Computed values

ordered In$_{0.2}$Ga$_{0.8}$P$_{0.2}$Sb$_{0.8}$ in R3m, no. 160 was studied in PET-OMat-S (machine-learned potential), where its G$_{VRH}$ equals 24.93 GPa, its Hill Young's modulus E$_{H}$ equals 63.05 GPa, its elastic tensor component C$_{11}$ equals 78.87 GPa, its elastic tensor component C$_{12}$ equals 28.14 GPa, its elastic tensor component C$_{13}$ equals 23.92 GPa and its elastic tensor component C$_{33}$ equals 92.56 GPa.
Mo$_{2}$Nb$_{2}$CN$_{3}$ in P2/m, no. 10 was studied in PET-MAD-S 1.6 (machine-learned potential), where its G$_{VRH}$ equals 156.5 GPa, its Hill Young's modulus E$_{H}$ equals 394.7 GPa, its Poisson's ratio (Voigt–Reuss–Hill average) equals 0.261, its aggregate compressional wave velocity V$_{P}$ equals 7.511 km/s, its transverse wave speed c$_{T}$ in a polycrystalline solid equals 4.273 km/s and its Debye temperature (elastic) equals 646.8 K.
Ga$_{4}$Co$_{4}$RhIr$_{3}$Hf$_{4}$ in P$\bar{4}$3m, no. 215 was studied in PET-OMat-S (machine-learned potential), where its G$_{VRH}$ equals 51.25 GPa, its Hill Young's modulus E$_{H}$ equals 140.7 GPa, its maximum phonon frequency at Γ (simulation cell) equals 205.6 cm-1, its mixing energy relative to HfRhCoGa and HfIrCoGa in the F$\bar{4}$3m structure equals -0.618 meV atom⁻¹, its Poisson's ratio (Voigt–Reuss–Hill average) equals 0.372 and its aggregate compressional wave velocity V$_{P}$ equals 4.364 km/s.
Within PET-OMAD-S (machine-learned potential), zirconium platinum gallium antimonide (Zr$_{2}$Pt$_{2}$GaSb) in I$\bar{4}$2d, no. 122 is found to have a G$_{VRH}$ of 62.83 GPa, a Hill Young's modulus E$_{H}$ of 164.3 GPa, an elastic tensor component C$_{11}$ of 211.0 GPa, an elastic tensor component C$_{12}$ of 110.3 GPa, an elastic tensor component C$_{13}$ of 108.5 GPa and an elastic tensor component C$_{33}$ of 207.2 GPa.
Within PET-MAD-S 1.6 (machine-learned potential), magnesium mercury sulfide (MgHg$_{2}$S$_{3}$) in Cm, no. 8 is found to have a G$_{VRH}$ of 14.55 GPa, a Hill Young's modulus E$_{H}$ of 40.15 GPa, a Poisson's ratio (Voigt–Reuss–Hill average) of 0.380, an aggregate compressional wave velocity V$_{P}$ of 3.599 km/s, a transverse wave speed c$_{T}$ in a polycrystalline solid of 1.586 km/s and a Debye temperature (elastic) of 182.4 K.
Within DFT-PBEsol, BaSrMn2F12 in R-3m is found to have a G$_{VRH}$ of 25.69 GPa, a Hill Young's modulus E$_{H}$ of 67.51 GPa, an elastic tensor component C$_{11}$ of 89.29 GPa, an elastic tensor component C$_{12}$ of 46.23 GPa, an elastic tensor component C$_{13}$ of 35.84 GPa and an elastic tensor component C$_{33}$ of 134.4 GPa.
Within SevenNet-l3i5 (machine-learned potential), the Ni-Pt-Ag compound Ni$_{2}$Pt$_{2}$Ag$_{5}$ in Immm, no. 71 is found to have a G$_{VRH}$ of 30.46 GPa, a Hill Young's modulus E$_{H}$ of 84.39 GPa, a maximum phonon frequency at Γ (simulation cell) of 179.3 cm-1, a mixing energy relative to Ni$_{4}$Ag$_{5}$ and Pt$_{4}$Ag$_{5}$ in the I4/mmm structure of -37.12 meV atom⁻¹, a Poisson's ratio (Voigt–Reuss–Hill average) of 0.385 and an aggregate compressional wave velocity V$_{P}$ of 3.680 km/s.
CuGeP$_{2}$ in I$\bar{4}$2d, no. 122 was studied in PET-OMAD-S (machine-learned potential), where its G$_{VRH}$ equals 19.91 GPa, its Hill Young's modulus E$_{H}$ equals 55.66 GPa, its elastic tensor component C$_{11}$ equals 104.0 GPa, its elastic tensor component C$_{12}$ equals 90.00 GPa, its elastic tensor component C$_{13}$ equals 79.72 GPa and its elastic tensor component C$_{33}$ equals 110.9 GPa.
the Ta-Ag compound Ta$_{8}$Ag in I4/mmm, no. 139 was studied in EAM (force field), where its G$_{VRH}$ equals 63.38 GPa, its Hill Young's modulus E$_{H}$ equals 169.3 GPa, its elastic tensor component C$_{11}$ equals 228.8 GPa, its elastic tensor component C$_{12}$ equals 143.2 GPa, its elastic tensor component C$_{13}$ equals 142.2 GPa and its elastic tensor component C$_{33}$ equals 229.3 GPa.
Within GAM, ordered ZnAl$_{1.5}$Ga$_{0.5}$Se$_{4}$ in R$\bar{3}$m, no. 166 is found to have a G$_{VRH}$ of 28.19 GPa, a Hill Young's modulus E$_{H}$ of 72.25 GPa, a maximum phonon frequency at Γ (simulation cell) of 331.3 cm-1, a mixing energy relative to ZnGa$_{2}$Se$_{4}$ and ZnAl$_{2}$Se$_{4}$ in the Fd$\bar{3}$m structure of 1.916 meV atom⁻¹, a Poisson's ratio (Voigt–Reuss–Hill average) of 0.281 and an aggregate compressional wave velocity V$_{P}$ of 4.422 km/s.
potassium sodium gold carbide (KNa$_{2}$Au$_{3}$C$_{6}$) in C2/m, no. 12 was studied in PET-OMat-S (machine-learned potential), where its G$_{VRH}$ equals 19.16 GPa, its Hill Young's modulus E$_{H}$ equals 49.59 GPa, its maximum phonon frequency at Γ (simulation cell) equals 1991 cm-1, its mixing energy relative to NaAuC$_{2}$ and KAuC$_{2}$ in the P4/mmm structure equals 12.93 meV atom⁻¹, its Poisson's ratio (Voigt–Reuss–Hill average) equals 0.294 and its aggregate compressional wave velocity V$_{P}$ equals 3.664 km/s.
Within PET-OMAD-S (machine-learned potential), ordered Hf$_{1.5}$Zr$_{0.5}$Pd in P4mm, no. 99 is found to have a G$_{VRH}$ of 42.68 GPa, a Hill Young's modulus E$_{H}$ of 115.5 GPa, an elastic tensor component C$_{11}$ of 189.0 GPa, an elastic tensor component C$_{12}$ of 83.99 GPa, an elastic tensor component C$_{13}$ of 121.7 GPa and an elastic tensor component C$_{33}$ of 142.5 GPa.
Mo$_{4}$TaCN$_{4}$ in P3m1, no. 156 was studied in MACE-MPA-0 (machine-learned potential), where its G$_{VRH}$ equals 155.1 GPa, its Hill Young's modulus E$_{H}$ equals 412.1 GPa, its elastic tensor component C$_{11}$ equals 599.5 GPa, its elastic tensor component C$_{12}$ equals 273.9 GPa, its elastic tensor component C$_{13}$ equals 274.3 GPa and its elastic tensor component C$_{33}$ equals 775.2 GPa.
Within PET-OMat-S (machine-learned potential), FeSrO$_{6}$I in P312, no. 149 (remark: not the ground state) is found to have a G$_{VRH}$ of 42.43 GPa, a Hill Young's modulus E$_{H}$ of 109.6 GPa, an elastic tensor component C$_{11}$ of 182.2 GPa, an elastic tensor component C$_{12}$ of 81.11 GPa, an elastic tensor component C$_{13}$ of 48.46 GPa and an elastic tensor component C$_{33}$ of 108.4 GPa.
ordered Ba$_{0.25}$Ca$_{0.75}$O in Pm$\bar{3}$m, no. 221 was studied in DFT-PBEsol, where its G$_{VRH}$ equals 59.00 GPa, its Hill Young's modulus E$_{H}$ equals 147.7 GPa, its Poisson's ratio (Voigt–Reuss–Hill average) equals 0.252, its aggregate compressional wave velocity V$_{P}$ equals 6.478 km/s, its transverse wave speed c$_{T}$ in a polycrystalline solid equals 3.732 km/s and its Debye temperature (elastic) equals 492.1 K.
ordered Pt$_{5}$In$_{0.5}$Ga$_{2.5}$ in P2/m, no. 10 was studied in PET-OMat-S (machine-learned potential), where its G$_{VRH}$ equals 49.35 GPa, its Hill Young's modulus E$_{H}$ equals 134.9 GPa, its maximum phonon frequency at Γ (simulation cell) equals 227.0 cm-1, its mixing energy relative to Pt$_{5}$Ga$_{3}$ and Pt$_{5}$In$_{3}$ in the Pbam structure equals 15.93 meV atom⁻¹, its Poisson's ratio (Voigt–Reuss–Hill average) equals 0.367 and its aggregate compressional wave velocity V$_{P}$ equals 3.846 km/s.
Nb$_{2}$Ta$_{2}$CN$_{3}$ in Cm, no. 8 was studied in PET-OMat-S (machine-learned potential), where its G$_{VRH}$ equals 162.7 GPa, its Hill Young's modulus E$_{H}$ equals 417.6 GPa and its Poisson's ratio (Voigt–Reuss–Hill average) equals 0.283.
Within hybrid DFT (HSE06), ordered Cs$_{2}$AuAs$_{0.5}$P$_{0.5}$ in Amm2, no. 38 is found to have a G$_{VRH}$ of 5.10 GPa, a Hill Young's modulus E$_{H}$ of 13.89 GPa, a mixing energy relative to Cs$_{2}$AuAs and Cs$_{2}$AuP in the Cmcm structure of -0.212 meV atom⁻¹, a Poisson's ratio (Voigt–Reuss–Hill average) of 0.360, an aggregate compressional wave velocity V$_{P}$ of 2.002 km/s and a transverse wave speed c$_{T}$ in a polycrystalline solid of 0.935 km/s.
MgSc2Zn in P4mm was studied in PET-OMAD-S (machine-learned potential), where its G$_{VRH}$ equals 34.97 GPa, its Hill Young's modulus E$_{H}$ equals 85.52 GPa, its elastic tensor component C$_{11}$ equals 88.49 GPa, its elastic tensor component C$_{12}$ equals 20.70 GPa, its elastic tensor component C$_{13}$ equals 41.49 GPa and its elastic tensor component C$_{33}$ equals 79.58 GPa.
Within PET-OMat-S (machine-learned potential), Zr3Nb2N5 in C2/m is found to have a G$_{VRH}$ of 105.4 GPa, a Hill Young's modulus E$_{H}$ of 277.7 GPa, a Poisson's ratio (Voigt–Reuss–Hill average) of 0.318, an aggregate compressional wave velocity V$_{P}$ of 7.241 km/s, a transverse wave speed c$_{T}$ in a polycrystalline solid of 3.743 km/s and a Debye temperature (elastic) of 549.6 K.
Within SevenNet-0 (machine-learned potential), yttrium silver sulfide (YAgS$_{2}$) in P2/m, no. 10 is found to have a G$_{VRH}$ of 14.45 GPa, a Hill Young's modulus E$_{H}$ of 39.46 GPa, a Poisson's ratio (Voigt–Reuss–Hill average) of 0.365, an aggregate compressional wave velocity V$_{P}$ of 3.868 km/s, a transverse wave speed c$_{T}$ in a polycrystalline solid of 1.783 km/s and a Debye temperature (elastic) of 207.8 K.
scandium silver sulfide (ScAgS$_{2}$) in P3m1, no. 156 was studied in hybrid DFT (HSE06), where its G$_{VRH}$ equals 23.48 GPa, its Hill Young's modulus E$_{H}$ equals 63.43 GPa, its elastic tensor component C$_{11}$ equals 112.7 GPa, its elastic tensor component C$_{12}$ equals 44.49 GPa, its elastic tensor component C$_{13}$ equals 51.15 GPa and its elastic tensor component C$_{33}$ equals 119.9 GPa.
Within SevenNet-l3i5 (machine-learned potential), the Mn-Au-Ag compound MnAu$_{2}$Ag$_{6}$ in C2/m, no. 12 is found to have a G$_{VRH}$ of 19.97 GPa, a Hill Young's modulus E$_{H}$ of 56.25 GPa, a Poisson's ratio (Voigt–Reuss–Hill average) of 0.408, an aggregate compressional wave velocity V$_{P}$ of 3.366 km/s, a transverse wave speed c$_{T}$ in a polycrystalline solid of 1.325 km/s and a Debye temperature (elastic) of 171.3 K.
GaIn$_{2}$NSb$_{2}$ in P3m1, no. 156 was studied in MACE-MPA-0 (machine-learned potential), where its G$_{VRH}$ equals 16.09 GPa, its Hill Young's modulus E$_{H}$ equals 43.59 GPa, its elastic tensor component C$_{11}$ equals 73.24 GPa, its elastic tensor component C$_{12}$ equals 41.13 GPa, its elastic tensor component C$_{13}$ equals 34.33 GPa and its elastic tensor component C$_{33}$ equals 82.61 GPa.